Simulation summary

With DFT (PBEsol), we obtain for W5RuPt4 in P4/mmm, #123 (remark: without LO-TO splitting) an ω_max(Γ) of 229 1/cm.
With DFT (PBEsol), we obtain for Au3In4Sb2 in Immm, #71 (remark: without LO-TO splitting) an ω_max(Γ) of 141 1/cm.
With DFT (PBEsol), we obtain for BaIrGe in P4/nmm, #129 (remark: without LO-TO splitting) an ω_max(Γ) of 239 1/cm.
Calculations on Ti3Nb2Ru5 in P4/mmm, #123 with DFT (PBEsol) (remark: without LO-TO splitting) yield an ω_max(Γ) of 335 1/cm.
Calculations on Ti2Cr2C3N in R-3m with SevenNet-l3i5 (machine-learned potential) (remark: without LO-TO splitting) yield an ω_max(Γ) of 677 1/cm.
With DFT (PBEsol), we obtain for V2Ir3Al in P4/mmm, #123 (remark: without LO-TO splitting) an ω_max(Γ) of 365 1/cm.
Calculations on Pt3Ni5 in P4/mmm, #123 with r2SCAN meta-GGA (remark: without LO-TO splitting) yield an ω_max(Γ) of 251 1/cm.
With DFT (PBEsol), we obtain for Mg2Cr2O7 in C2/m, #12 (remark: without LO-TO splitting) an ω_max(Γ) of 871 1/cm.
With SevenNet-l3i5 (machine-learned potential), we obtain for CdHgZn3Se5 in Imm2 (remark: without LO-TO splitting) an ω_max(Γ) of 203 1/cm.
With DFT (PBEsol), we obtain for V4AuCuC2 in P-6m2, #187 (remark: without LO-TO splitting) an ω_max(Γ) of 736 1/cm.
With PET-OMat-S (machine-learned potential), we obtain for HfCoPt2 in I4/mmm (remark: without LO-TO splitting) an ω_max(Γ) of 169 1/cm.
With DFT (PBEsol), we obtain for Ba8ZnGa2 in C2/m, #12 (remark: without LO-TO splitting) an ω_max(Γ) of 111 1/cm.
With MACE-MPA-0+D3(BJ) (machine-learned potential), we obtain for InGeS3 in C2/m, #12 (remark: without LO-TO splitting) an ω_max(Γ) of 369 1/cm.
With PET-MAD-S 1.6 (machine-learned potential), we obtain for W2MoN3 in P-6m2, #187 (remark: without LO-TO splitting) an ω_max(Γ) of 479 1/cm.
With DFT (PBEsol), we obtain for Sc2IrO6 in P42/mnm, #136 (remark: without LO-TO splitting) an ω_max(Γ) of 754 1/cm.
With PET-OMat-S+D3(BJ) (machine-learned potential), we obtain for ZrRuIrAl in F-43m, #216 (remark: without LO-TO splitting) an ω_max(Γ) of 288 1/cm.